[transition-state theory on RPBE//r2SCAN+rVV10] LaCl3(10-10), ligand transfer Cl* + Al(CH3)3 → CH3* + AlCl(CH3)2, which hands CH3 to a top La atom (originally bonded to 8 Cl), 1.96 nm² cell (remark: r2SCAN+rVV10 missed its lab check on barriers; a lower path may exist): log10 of the rate of crossing the barrier in s⁻¹ (from the gas at 1 Torr, per free site, 150 °C) = -20.1, log10 of the rate of crossing the barrier in s⁻¹ (from the gas at 1 Torr, per free site, 250 °C) = -16.5, log10 of the rate of crossing the barrier in s⁻¹ (from the gas at 1 Torr, per free site, 350 °C) = -14.0
[transition-state theory on ωB97M-V//r2SCAN+rVV10] fluorinated wurtzite ZnO(10-10) with 11.9 F/nm², ligand transfer F* + MoO2Cl2 → Cl* + MoO2FCl, which hands Cl to a top Zn atom (originally bonded to 4 F and 1 O), 1.34 nm² cell (remark: r2SCAN+rVV10 missed its lab check on barriers; a lower path may exist; other bonds change too; the surface is metastable, as it has a lower form): log10 of the rate of crossing the barrier in s⁻¹ (from the gas at 1 Torr, per free site, 250 °C) = 4.4, log10 of the rate of crossing the barrier in s⁻¹ (from the gas at 1 Torr, per free site, 350 °C) = 3.8, log10 of the rate constant of crossing the barrier in s⁻¹ (from the adsorbed state, 150 °C) = 8.7, log10 of the rate constant of crossing the barrier in s⁻¹ (from the adsorbed state, 250 °C) = 9.6, log10 of the rate constant of crossing the barrier in s⁻¹ (from the adsorbed state, 350 °C) = 10.1
[transition-state theory on HSE06-D3(BJ)//r2SCAN+rVV10] H/Si(100)-(2×1) with one H at each end of every dimer, reaction Si-H* + AlMe3 → Si-Me* + AlHMe2 (ligand's swap with surface hydrogen), 1.18 nm² cell (remark: not checked against measurements): log10 of the rate of crossing the barrier in s⁻¹ (from the gas at 1 Torr, per free site, 100 °C) = -5.7, log10 of the rate of crossing the barrier in s⁻¹ (from the gas at 1 Torr, per free site, 200 °C) = -4.6, log10 of the rate of crossing the barrier in s⁻¹ (from the gas at 1 Torr, per free site, 300 °C) = -3.8, log10 of the rate of crossing the barrier in s⁻¹ (from the gas at 1 Torr, per free site, 400 °C) = -3.3, log10 of the rate constant of crossing the barrier in s⁻¹ (from the adsorbed state, 100 °C) = -1.0, log10 of the rate constant of crossing the barrier in s⁻¹ (from the adsorbed state, 200 °C) = 1.7
[transition-state theory on ωB97M-V//r2SCAN+rVV10] H-terminated Ge(110), reaction SiH3CH3(g) + H* → SiH2CH3* + H2(g) (exchange with a surface group; the two bonds swap partners) at a surface Ge atom, 1.36 nm² cell (remark: not checked against measurements): log10 of the rate of crossing the barrier in s⁻¹ (from the gas at 1 Torr, per free site, 300 °C) = -18.2, log10 of the rate of crossing the barrier in s⁻¹ (from the gas at 1 Torr, per free site, 400 °C) = -15.1, log10 of the rate of crossing the barrier in s⁻¹ (from the gas at 1 Torr, per free site, 500 °C) = -12.8, log10 of the rate constant of crossing the barrier in s⁻¹ (from the adsorbed state, 300 °C) = -10.1, log10 of the rate constant of crossing the barrier in s⁻¹ (from the adsorbed state, 400 °C) = -6.8, log10 of the rate constant of crossing the barrier in s⁻¹ (from the adsorbed state, 500 °C) = -4.4
[transition-state theory on RPBE//r2SCAN+rVV10] α-cristobalite SiO2(101) with a single-silanol surface concentration of 4.9 × 10¹⁴ cm⁻², reaction Zr-O-H* + GaMe3 → Zr-O-GaMe2* + CH4 (next cycle's ligand exchange; following O-H* + ZrCl4 → O-ZrCl3* + HCl and then O-ZrCl3* + H2O → O-ZrCl2(OH)* + HCl and then O-ZrCl2(OH)* + H2O → O-ZrCl(OH)2* + HCl and then O-ZrCl(OH)2* + H2O → O-Zr(OH)3* + HCl; the grafted Zr is bonded to one O and one OH of the surface), 1.63 nm² cell (remark: r2SCAN+rVV10 missed its lab check on barriers): log10 of the rate of crossing the barrier in s⁻¹ (from the gas at 1 Torr, per free site, 100 °C) = -11.9, log10 of the rate of crossing the barrier in s⁻¹ (from the gas at 1 Torr, per free site, 200 °C) = -9.5, log10 of the rate of crossing the barrier in s⁻¹ (from the gas at 1 Torr, per free site, 300 °C) = -7.9, log10 of the rate of crossing the barrier in s⁻¹ (from the gas at 1 Torr, per free site, 400 °C) = -6.8
[transition-state theory on rev-vdW-DF2//r2SCAN+rVV10] Cl/Ge(001)-(2×1), reaction SiH2Cl2(g) + Cl* → H* + SiHCl3(g) (exchange with a surface group; the two bonds swap partners) at a surface Sn atom next to Ge, 2.56 nm² cell (remark: not checked against measurements): log10 of the rate of crossing the barrier in s⁻¹ (from the gas at 1 Torr, per free site, 300 °C) = -8.1, log10 of the rate of crossing the barrier in s⁻¹ (from the gas at 1 Torr, per free site, 400 °C) = -6.7, log10 of the rate of crossing the barrier in s⁻¹ (from the gas at 1 Torr, per free site, 500 °C) = -5.7, log10 of the rate constant of crossing the barrier in s⁻¹ (from the adsorbed state, 300 °C) = 1.7, log10 of the rate constant of crossing the barrier in s⁻¹ (from the adsorbed state, 400 °C) = 3.2, log10 of the rate constant of crossing the barrier in s⁻¹ (from the adsorbed state, 500 °C) = 4.3
[transition-state theory on rev-vdW-DF2//r2SCAN+rVV10] InGaZnO4 (amorphous, OH coverage 6.9 nm⁻²), reaction O-InEt2* + H2O → O-InEt(OH)* + C2H6 (co-reactant's ligand exchange; following O-H* + InEt3 → O-InEt2* + C2H6; the grafted In is bonded to two O of the surface), 1.16 nm² cell (remark: r2SCAN+rVV10 missed its lab check on barriers; one patch of a glass that a learned potential made; other bonds change too; the barrier may be largely the molecule's release from another site): log10 of the rate of crossing the barrier in s⁻¹ (from the gas at 1 Torr, per free site, 100 °C) = -4.9, log10 of the rate of crossing the barrier in s⁻¹ (from the gas at 1 Torr, per free site, 200 °C) = -3.5, log10 of the rate of crossing the barrier in s⁻¹ (from the gas at 1 Torr, per free site, 300 °C) = -2.5, log10 of the rate of crossing the barrier in s⁻¹ (from the gas at 1 Torr, per free site, 400 °C) = -1.8, log10 of the rate constant of crossing the barrier in s⁻¹ (from the adsorbed state, 100 °C) = -4.4, log10 of the rate constant of crossing the barrier in s⁻¹ (from the adsorbed state, 200 °C) = -0.9
[transition-state theory on RPBE//r2SCAN+rVV10] bare In0.5Ga0.5As(110), etch step *GaCl + HCl(g) → *GaCl-Cl + H (on 1 As), where Cl is shared with In (HCl splitting its H-Cl bond; once the site has reacted with 1 HCl), 1.46 nm² cell (remark: not checked against measurements; a barrierless path may exist; the alloy is an ordered stand-in; the molecule first splits at other atoms): log10 of the rate of crossing the barrier in s⁻¹ (from the gas at 1 Torr, per free site, 600 °C) = 1.5, log10 of the rate constant of crossing the barrier in s⁻¹ (from an intermediate, 25 °C) = 3.5, log10 of the rate constant of crossing the barrier in s⁻¹ (from an intermediate, 250 °C) = 7.4, log10 of the rate constant of crossing the barrier in s⁻¹ (from an intermediate, 600 °C) = 9.5